| compound | space group | case | theory | E_vac − EF [eV] |
|---|---|---|---|---|
| tetragonal MnNi2In4(001) | P4/mmm | - | DFT (r2SCAN) | 4.27 |
| hexagonal Hf5NiSb3(0001) | P6_3/mcm | ISPIN = 1 | DFT (r2SCAN) | 3.44 |
| monoclinic SnSe3(10-1) | P2_1/m | - | r²SCAN+rVV10 | 4.20 |
| tetragonal Zr3Rh(110) | I-42m | - | DFT (r2SCAN) | 3.59 |
| monoclinic Y4Ga2O(010) | P2_1/m | - | DFT (PBEsol) | 2.54 |
| tetragonal Mn8Co(001) | I4/mmm | - | DFT (r2SCAN) | 3.60 |
| orthorhombic Ho2Ni2Al(112) | Immm | ISPIN = 1 | DFT (r2SCAN) | 3.60 |
| tetragonal La2Te(001) | I4/mmm | - | r²SCAN+rVV10 | 2.26 |
| L12 Ni3Ge(111) | - | - | DFT (r2SCAN) | 4.91 |
| hexagonal YGa3(10-10) | P6_3/mmc | - | DFT (r2SCAN) | 3.25 |
| Ge2Te3 | P-3m1 | (01-11) surface | r²SCAN+rVV10 | 5.27 |
| hexagonal Sc5Pb3(11-22) | P6_3/mcm | - | DFT (r2SCAN) | 3.76 |